Calculated properties

DFT (PBEsol) gives Sc₂Ni₃ (space group Cmce, No. 64) a ΔEf of -0.5 eV atom⁻¹. HSE06 hybrid DFT gives BeCdHgS3 (space group Cm) a ΔEf of -0.7 eV atom⁻¹. r2SCAN meta-GGA predicts that Zr₅MnSb₃ (space group P6₃/mcm, No. 193) (ferromagnetically ordered) has a ΔEf of -0.7 eV atom⁻¹. PET-OMat-S (machine-learned potential) predicts that Cr₂VWN₄ (space group P3m1, No. 156) has a ΔEf of -0.5 eV atom⁻¹. MACE-MPA-0 (machine-learned potential) gives Mn3Co3Ni4 (space group P3m1) a ΔEf of 0.0 eV atom⁻¹. optB88-vdW gives RhCo2Ir2Al5 (space group P4/mmm) a ΔEf of -0.9 eV atom⁻¹. PET-OMat-S (machine-learned potential) gives Ag₂HgGeSe₂Te₂ (space group P1, No. 1) (P1 atomic arrangement with 50% mixed pairs) a ΔEf of -0.1 eV atom⁻¹. r2SCAN+D3(BJ)-ATM predicts that La₂HfSn₂ (space group Immm, No. 71) has a ΔEf of -0.6 eV atom⁻¹. BEEF-vdW predicts that In5AlSb6 (space group Pm) has a ΔEf of -0.1 eV atom⁻¹. PET-OMat-S (machine-learned potential) predicts that Al5N2P2As (space group I-4m2) has a ΔEf of -0.6 eV atom⁻¹. DFT-LDA predicts that Pb₂ZrO₄ (space group I4/mmm, No. 139) has a ΔEf of -2.3 eV atom⁻¹. SCAN+rVV10 predicts that Ga2Ti2O7 (space group C2/m) has a ΔEf of -2.7 eV atom⁻¹. r2SCAN meta-GGA gives Li₄NiN₂ (space group Immm, No. 71) (remark: not the ground state) a ΔEf of -0.4 eV atom⁻¹. DFT-LDA gives SnTe₃ (space group Cmcm, No. 63) (remark: doubtful: it relaxed to a cell whose proportions differ from the given one's by over 8%) a ΔEf of -0.1 eV atom⁻¹. PET-OMat-S (machine-learned potential) predicts that Au₄Ni (space group I4/mmm, No. 139) has a ΔEf of 0.0 eV atom⁻¹. DFT (PBEsol) gives IrMn (space group P4/mmm, No. 123) a ΔEf of -0.2 eV atom⁻¹. DFT (PBEsol) gives MgPb₃S₃Se (space group Pmmm, No. 47) a ΔEf of -0.7 eV atom⁻¹. DFT (PBEsol) gives Tl₂IrBr₅ (space group P4/mmm, No. 123) a ΔEf of -0.6 eV atom⁻¹. PET-OMat-S (machine-learned potential) gives ordered Zr₂Al₀.₅In₀.₅ (space group Cm, No. 8) a ΔEf of -0.3 eV atom⁻¹. MS-PBEl predicts that AuLi₂ (space group Immm, No. 71) has a ΔEf of -0.5 eV atom⁻¹. HSE06 hybrid DFT gives Ba₄CuAuSi₆ (space group Fmm2, No. 42) a ΔEf of -0.5 eV atom⁻¹. RPA@r2SCAN predicts that LaNi₂In (space group Pmma, No. 51) has a ΔEf of -0.4 eV atom⁻¹. RPA@r2SCAN gives CdTaNi₂ (space group P4/mmm, No. 123) a ΔEf of -0.1 eV atom⁻¹. rev-vdW-DF2 gives HfZrSTeSe2 (space group Pm) a ΔEf of -1.3 eV atom⁻¹. DFT-LDA predicts that GaAlP2 (space group P63mc) (remark: doubtful: it includes the strain energy of another functional's geometry) has a ΔEf of -0.2 eV atom⁻¹. PET-MAD-S 1.6 (machine-learned potential) predicts that Rb2MgGeS4 (space group I-42m) has a ΔEf of -1.2 eV atom⁻¹. r2SCAN meta-GGA predicts that Ag3Co5 (space group Pmm2) (remark: doubtful: it includes the strain energy of another functional's geometry) has a ΔEf of 0.4 eV atom⁻¹. DFT (PBEsol) predicts that V₂NiAl₂B₂ (space group Cmmm, No. 65) has a ΔEf of -0.7 eV atom⁻¹. DFT-LDA gives ReFe₂Si₃ (space group Cmmm, No. 65) a ΔEf of -0.2 eV atom⁻¹. MACE-MPA-0 (machine-learned potential) predicts that Fe₄Ga₃Ge (space group R3, No. 146) has a ΔEf of -0.1 eV atom⁻¹. SevenNet-0 (machine-learned potential) predicts that Fe₂PtGa₃ (space group P4/mmm, No. 123) has a ΔEf of -0.3 eV atom⁻¹. rVV10 predicts that AsSF (space group P2₁, No. 4) has a ΔEf of -1.1 eV atom⁻¹.